Simulation summary

## Sr2NiCoO6 [P4/mmm], -2.4% biaxial strain in the (100) plane
GGA-PBE results
DOS within ~0.2 eV of EF: 0.839 states/eV per atom
spin polarization near the Fermi level: -77.90 %
largest local spin magnetic moment μ_spin: 1.931 Bohr magnetons
E(ε) − E(0): 11.61 meV atom⁻¹
mean in-plane stress (negative in compression): -7.068 GPa